compound & symmetry & system & method & result \\
\hline
mercury beryllium fluoride HgBe3F6 & Cm & - & r²SCAN+rVV10 & theoretical bandgap 3.01 eV \\
MnTe2O5 & P42/nbc & - & r²SCAN+U & density 5.14 g cm⁻³; energy above the lowest-energy combination of other phases 3 meV per atom \\
neodymium samarium oxide NdSmO3 & R-3 & - & HSE06+D3 & ω_max(Γ) in HSE06 without LO-TO splitting 580 cm-1; relative contribution of the most intense peak to the total infrared intensity at the HSE06 level 44 %; band strength A of the most intense infrared absorption with the HSE06 hybrid functional 1975 km/mol per formula unit; HSE06 total integrated infrared absorption intensity per unit volume 57.15 km/mol per Å³; position of the strongest IR peak (HSE06) 279 cm-1 \\
CoMoN3 & R-3 & - & r²SCAN+rVV10 & mean atomic volume 9.6 A^3/atom \\
Ge3Te2O12 & R-3 & - & r²SCAN & density 4.63 g cm⁻³; crystal binding energy relative to isolated atoms 4.30 eV per atom \\
silver copper aluminum selenide AgCuAl2Se4 & I-42m & - & r²SCAN & c-axis κ_lat at room temperature from first-principles Boltzmann transport (r²SCAN) 1.64 W m⁻¹ K⁻¹ \\
PtGeSe & P213 & (100) surface & r²SCAN+rVV10 & ionization energy 5.40 eV \\
HgSnAs2 & I-42d & - & r²SCAN+rVV10 & incompressibility 58 GPa \\
B7O6N3 & Cm & - & r²SCAN+rVV10 & formation enthalpy -2.11 eV per atom \\
LiInSeS & P3m1 & carriers: electrons & HSE06 with spin-orbit coupling where it matters, at 300 K & n-type DOS effective mass md* at the HSE06 level 1.41 m₀ \\
Cd2Si3Se6S2 & P2 & - & r²SCAN & shear modulus of elasticity 17 GPa; Young modulus 43 GPa \\
Zn2Sc2O5 & R3m & (11-20) surface & r²SCAN & ionization energy 5.37 eV \\
CaNiCo2O6 & C2/m & (131) surface, no spin & r²SCAN+rVV10 & surface energy per unit area 1.52 J/m² \\
Be2PoTe & P-4m2 & - & Slack's formula on r²SCAN+rVV10's elastic constants & Slack-model lattice thermal conductivity κL at room temperature 13.4 W m⁻¹ K⁻¹ \\
yttrium selenide Y3Se4 & C2/m & - & r²SCAN+rVV10 & incompressibility 52 GPa \\
CaV2O6 (calcium metavanadate) & C2/m & (10-1) slab & r²SCAN & ionization energy 6.85 eV \\